DFT results

amorphous SiO2 with 4.1 OH per nm², reaction [C4H9O3P]H* + RuO4 → [C4H9O3P]ORuO2(OH)* at a full inhibitor layer of butylphosphonic acid (bound by BuPO3H2 + OH* → PC4H10O3* + H2O; 3.4 per nm²), less one molecule per cell,, 1.45 nm² cell, gas at 10 Pa; transition-state theory on rev-vdW-DF2//r2SCAN+rVV10 (remark: not checked against measurements; one patch of a glass that a learned potential made; the slab has a lower form; with estimated vibrations); kB T² d ln k/dT for the reaction from the adsorbed state at 250 °C: 0.96 eV; log10 of the forward rate constant from the adsorbed state (s⁻¹) at 250 °C: 2.8; log10 of the reverse rate constant in s⁻¹ at 250 °C: -1.5; log10 of the reactive uptake coefficient at 250 °C: -9.3